Computed values

the reaction SiH3SiH2SiH2* → SiH2SiH2* + SiH3* on Si-terminated tetragonal MoSi2(112) / rev-vdW-DF2 (remark: this method missed its lab check) / ETS − EIS, with the adsorbed reactant as initial state: 0.79 eV
wurtzite-type GaN with boron substituted on 4.17% of the cation sites, (0001)-oriented film at +3% biaxial strain, single Ga46B2N48 special quasirandom structure / HSE06 on r²SCAN+rVV10 geometries (remark: this method missed its lab check) / calculated band-gap energy (counting any defect levels): 2.98 eV
H-terminated Si(001)-(2×1) with nonrebonded SB steps, reaction Si3H8(g) + H* → Si2H5* + SiH4(g) (exchange with a surface group; the molecule's Si atom gives one of its own H atoms to the leaving group, and takes the surface's) at a surface Si atom at a step's edge, 4.73 nm² simulation cell / rev-vdW-DF2//r²SCAN+rVV10 (remark: not checked against measurements) / activation energy from the adsorbed state: 1.53 eV / ΔETS with reactants at infinite separation as reference: 1.13 eV / reverse activation energy from the adsorbed products: 1.52 eV / effective energy barrier including the desorption step (largest climb from any state to any later state): 1.53 eV
free-standing α-Ga2O3(01-12) slab (corundum, R-3c) with 8 cation layers, indexing cell 5.0 Å × 5.0 Å × 13.4 Å, H2O uptake of 3 per 27 Å² per side / PBEsol on r²SCAN+rVV10 geometries (remark: not checked against measurements) / energy relative to the bulk β (C2/m) phase and free H2O at 0 K: -128.7 meV per cation / energy of the crystal that it was cut from relative to the bulk β (C2/m) phase: 24.7 meV per cation
SiHF adsorbate on Ru/Si-terminated RuSi(110) in the CsCl structure / r²SCAN+rVV10//rev-vdW-DF2 (remark: the same calculation in rev-vdW-DF2 missed its lab check) / formation energy relative to HF(g), SiH4(g) and H2(g): -2.12 eV
low-density amorphous form of SiO2, one CO2 molecule, diffusion bottleneck of a single cell, in an Si9O9 ring, centered 2.34 Å from the closest atom of the guest-free glass, closest contact d(C–O) = 2.56 Å / rev-vdW-DF2 on r²SCAN+rVV10 geometries (remark: not checked against measurements; the glass is a bond-switching model) / permeation energy barrier ΔE_perm (top of the easiest pathway through the glass, with the free gas as zero): 0.55 eV / activation energy for diffusion, from the most stable site to the top of the easiest path through the glass: 0.91 eV
titanium disilicide (TiSi2) in Cmcm, substitutional H (H_Si) in the off-centre configuration, 4c silicon site, first neighbor another silicon atom 2.51 Å away / PBEsol (remark: not checked against measurements) / relative formation energy of H (most stable site = 0) under extreme Ti-rich conditions, at which a native defect forms at no energy cost: 0.34 eV / relative formation energy of H (most stable site = 0) under extreme Si-rich conditions, at which a native defect forms at no energy cost: 1.12 eV / ΔEf relative to the most stable H site (midpoint chemical potentials): 0.34 eV
gas-phase reaction GaCp → Ga + Cp / a collision-limit estimate on ωB97M-V//PBE0-D3(BJ) (remark: not checked against measurements) / common logarithm of an upper bound on the high-pressure-limit rate constant in s⁻¹ at 200 °C: -21.0 / common logarithm of an upper bound on the high-pressure-limit rate constant in s⁻¹ at 300 °C: -14.3 / common logarithm of an upper bound on the high-pressure-limit rate constant in s⁻¹ at 400 °C: -9.5
V_S near the a-SiO2/1L-MoS2 interface, defect depth 1.5 Å from interface 1, host monolayer MoS2 / r²SCAN+rVV10 (remark: one site in one model; includes a wider rearrangement of the stack; a broken-symmetry spin state; the same calculation in HSE06 missed its lab check) / E(0/-1) − Ev, 1L-MoS2: 1.33 eV
perovskite-type SrTiO3 in which tantalum replaces 1 of the titanium atoms and nitrogen replaces 1 of the oxygen atoms in 8 formula units, relaxed to zero stress, lowest-energy configuration sampled, SG P1 / DD-PBE0 on r²SCAN+rVV10 geometries (remark: not checked against measurements) / calculated band-gap energy: 3.02 eV
N on O's site in amorphous Ga-Zn oxide (Ga:Zn = 1:1), at an O site originally bonded to Ga at 1.79 Å, Zn at 1.90 Å, Zn at 1.95 Å / r²SCAN (remark: a learned potential made the glass; not checked against measurements, and a related check on crystals missed; a single hole may be bound too weakly; one site in one model; includes a lasting rearrangement of the glass) / (0/+1) donor level below the conduction band: 1.17 eV / (0/+1) donor level above the valence band: 0.45 eV
amorphous In-Ga-Zn-O (In:Ga:Zn = 5:1:3), O atom (bonded to 3 In and 1 Zn; 2.66 Å from the defect) at an O vacancy (charge +2; the missing O was bonded to 2 In and 2 Zn; nearest metals In at 2.4 Å, Zn at 2.5 Å, Zn at 2.5 Å, In at 2.7 Å and Zn at 3.0 Å) / HSE06 on r²SCAN geometries (remark: such values missed their lab check; a learned potential made the glass) / nuclear quadrupole coupling constant C_Q of ¹⁷O: -2.84 MHz
CH2NCC adsorbed on Ni/Si-terminated NiSi(111) / rev-vdW-DF2 (remark: this method missed its lab check) / formation energy relative to CH4(g), NH3(g) and H2(g): 4.51 eV
tetragonal HfO2:La,Nb (P42/nmc, 6.25% La and 6.25% Nb relative to all cations), relaxed lattice parameters and positions (zero stress), one Hf28La2Nb2O64 SQS, no configurational averaging / r²SCAN+rVV10 (remark: the tetragonal cell is distorted, and is tetragonal only on average) / effective coordination of O atoms: 3.2 / average bond length of O: 2.130 Å
gaseous La(OMe)2, name: dimethoxolanthanum / binary-encounter-Bethe (BEB) theory on Hartree-Fock orbitals with an ωB97M-V threshold (remark: not checked against measurements; Hartree-Fock's electronic state may differ from DFT's) / electron-impact total ionization cross section (TICS) at 8 eV: 2.42 Å² / electron-impact total ionization cross section (TICS) at 10 eV: 3.38 Å² / electron-impact total ionization cross section (TICS) at 12 eV: 4.17 Å² / electron-impact total ionization cross section (TICS) at 15 eV: 5.58 Å² / electron-impact total ionization cross section (TICS) at 20 eV: 8.07 Å² / electron-impact total ionization cross section (TICS) at 30 eV: 11.5 Å²
F⁻-induced Si–C bond scission in SiF3–CH3 (low-k SiCOH cluster model) in aqueous solution, 1 further explicit water, etchant at 1 mol/L, associative path / r²SCAN-D4/SMD//B3LYP-D4 (remark: this method missed its lab check; no saddle was found, so a constrained structure stands in for it; in ωB97M-V/SMD it lies below a neighboring minimum, so is no barrier from that side; with so few waters the separated reactants lie too high, so the etchant seems too reactive) / relative Gibbs energy of TS1 (Si-F formation, 25 °C, separated reactants taken as zero): 24.0 kJ mol⁻¹
interstitial oxygen in amorphous indium gallium zinc oxide (In:Ga:Zn = 2:1:3), at a site where it rests at charge 0 as a peroxide ion, with O bonded to In at 2.15 Å, In at 2.27 Å, and O bonded to Zn at 1.93 Å, Zn at 2.07 Å / HSE06 (remark: a learned potential made the glass; not checked against measurements, and a related check on crystals missed; a single hole may be bound too weakly; one site in one model) / (−1/0) acceptor level below the conduction band: 0.12 eV / (−2/−1) double acceptor level below the conduction band: 0.95 eV / (−1/0) acceptor level above the valence band: 1.90 eV / (−2/−1) double acceptor level above the valence band: 1.07 eV
the gas-phase dissociative ionization e⁻ + Sn(tBu)(NMe2)2 → Sn(tBu)(NMe2) + NMe2⁺ + 2 e⁻ / B2GP-PLYP-D3(BJ)//ωB97X-D3(BJ) (remark: not checked against measurements; a ground state's spin is unsure; the ion is taken intact, though it has a lower isomer) / thermochemical onset at 0 K: 9.98 eV
Mo_6 on TiN(111) with the next N plane completely substituted by O, no chemical reaction with the support / PBEsol (remark: the same calculation in r2SCAN+rVV10 missed its lab check; an idealized termination) / energy of the heaped or upright form less the flat-lying form: -0.54 eV
theta-alumina, interstitial hydrogen atom adjacent to an oxygen monovacancy (H_i–V_O), charge -1, at a 3-fold site of O, Cs symmetry, local vibrational mode: the 2nd highest of 3 / HSE06 at r²SCAN's lattice / ω_harm: 1684 1/cm
aqueous cleavage of the Si-O bond of SiF2-O in the ring SiF2O(SiH2O)3 (a cluster model of SiO2) by HF2⁻, extra explicit waters: 3, etchant: 1 M, mechanism: associative / ωB97M-V/SMD//B3LYP-D4 (remark: this method missed its lab check) / electronic energy of the reactant complex relative to the isolated reactants: -49.5 kJ mol⁻¹ / electronic energy of the first transition state (Si-F bond formation) relative to the separated reactants: -50.3 kJ mol⁻¹ / electronic energy of the first intermediate (adduct) relative to the separated reactants: -84.3 kJ mol⁻¹ / electronic energy of the second transition state relative to the separated reactants (Si-F forms and 2 H transfers): -59.2 kJ/mol / ΔEel(separated reactants → adduct IM2): -96.9 kJ mol⁻¹ / electronic energy change from the separated reactants to transition state 3 (hydrogen transfer): -96.4 kJ mol⁻¹
Re on Mo's site in free-standing monolayer 2H-MoSe2 / HSE06 (remark: such sites, shapes and spins missed their lab check) / net magnetic moment from spin at q = +1: 0.0 μB / distance from Re to the nearest Se atom, charge state q = +1: 2.49 Å / Bader net charge on rhenium in charge state +1: 0.67 e / net magnetic moment from spin at q = 0: 1 μB / distance from Re to the nearest Se atom, charge state q = 0: 2.46 Å / Bader net charge on rhenium in charge state 0: 0.71 e
unsupported 8-cation-layer HfO2 (011) slab cleaved from the monoclinic P21/c phase, adsorbate density 5 H2O/37 Å² on each face / one-shot HSE06 on r²SCAN+rVV10 orbitals and geometries (remark: this method missed its lab check; some molecules are loosely bound and turn easily; sensitive to the arrangement of H; the k-mesh can miss a band edge) / ionisation energy from the bulk band edge (mean of both faces): 6.19 eV
amorphous oxide of In and Ga in the atomic ratio 3:1, O atom (bonded to 4 In at 2.15 to 2.31 Å), undefected host, quenched structure no. 3 / r²SCAN with semicore states (remark: such values missed their lab check; a learned potential made the glass) / nuclear quadrupole coupling constant C_Q of ¹⁷O: 2.25 MHz
vapor-phase conversion of InCl3 and SiH3 into InCl2 and SiH3Cl by an abstraction mechanism / r²SCAN-D4//ωB97X-D3(BJ) (remark: the same calculation in ωB97M-V missed its lab check on activation energies) / ΔH‡ (298 K, doublet path, vs. separated reactants): -38.0 kJ mol⁻¹
gallium arsenide (GaAs) in F-43m, ordered alloy with Si substituting for 1 of 8 As atoms, electrically neutral F-43m cell of Ga8As7Si, tensile test along [111], fully relaxed apart from the imposed strain / r²SCAN / min. Ga-As distance at max. stress (neighbors defined at zero strain): 2.47 Å / longest Ga-As distance at maximum stress among pairs that are neighbours in the undeformed lattice: 2.86 Å / min. Ga-Si distance at max. stress (neighbors defined at zero strain): 2.45 Å / longest Ga-Si distance at maximum stress among pairs that are neighbours in the undeformed lattice: 2.63 Å
Pca2₁ HfO2 with 18.8% In on cation sites, compensated by vacancies on 4.69% of O sites, cell relaxed to zero stress, single Hf26In6O61 SQS, lowest-energy polarization inversion path found with no imposed uniformity, 32 f.u. / PBEsol (remark: not checked against measurements) / energy barrier to polarisation reversal, ΔEb: 44.3 meV per formula unit
single Cu adatom at an A-type step on Cu(111) with Sb in every other edge site / transition-state theory on RPBE with r²SCAN+rVV10's prefactor (remark: the same calculation in r2SCAN+rVV10 missed its lab check on barriers; the adatom is metastable, as it's lower once it enters or rearranges the surface; the added element's arrangement is assumed; the prefactor is assumed, and may be tenfold off) / exchange-mediated step-descent rate per path, 25 °C: 180000 s⁻¹ / exchange-mediated step-descent rate per path, 100 °C: 4.8e+06 s⁻¹ / exchange-mediated step-descent rate per path, 250 °C: 2e+08 s⁻¹ / exchange-mediated step-descent rate per path, 400 °C: 1.5e+09 s⁻¹
reduced-density amorphous InGaZnO4 (ρ = 5.53 g cm⁻³), metal with a share of the trapped electrons at an O vacancy (charge 0) / LAK ΔSCF on r²SCAN geometries (remark: not checked against measurements; a learned potential made the glass; some sites may ionize in a larger cell; some sites include a lasting rearrangement of the glass) / Ga 2p BE shift vs. the defect-free film's Ga mean (average of 22 Ga sites): -0.50 eV / lowest Ga 2p binding energy shift among 22 Ga sites with respect to the Ga average in the defect-free film: -1.27 eV / highest gallium 2p binding-energy shift among the 22 sites occupied by gallium, with that element's mean in the defect-free film taken as zero: 0.31 eV / site-to-site variation (1σ) in the Ga 2p core-level shift across the 22 sites where the atom in question is Ga: 0.34 eV / In 3d BE shift vs. the defect-free film's In mean (average of 25 In sites): -0.30 eV / lowest In 3d binding energy shift among 25 In sites with respect to the In average in the defect-free film: -1.30 eV
gas-phase dissociative electron attachment e⁻ + LuMe2 → LuMe + CH3⁻ / CCSD(T)//ωB97X-D3(BJ) (remark: not checked against measurements) / thermochemical onset at 0 K: 1.91 eV
pair of neutral Ca and Kr atoms in vacuum, for the lowest-energy unrestricted determinant found / scalar-relativistic r²SCAN / ⟨S**2⟩ at r = 2 Å: 0.00 / ⟨S**2⟩ at r = 2.2 Å: 0.00 / ⟨S**2⟩ at r = 2.4 Å: 0.00 / ⟨S**2⟩ at r = 2.6 Å: 0.00 / ⟨S**2⟩ at r = 2.8 Å: 0.00 / ⟨S**2⟩ at r = 3 Å: 0.00
BH3 adsorbed on the clean anatase TiO2(101) surface, molecular adsorption, coverage 0.86 nm⁻² / RPBE-D3//r²SCAN+rVV10 (remark: not checked against measurements) / E(adsorbate/surface) − E(surface) − ½E(B2H6): -0.32 eV